Calculated properties

PBEsol gives AlBN2 (space group P3m1) (+2% biaxial strain in the (0001) plane, other dimensions held) a minimum optical phonon frequency ω_min at the Γ point (imaginary modes negative) of 301.1 1/cm and a mean electronic dielectric constant ε_∞ of 4.976.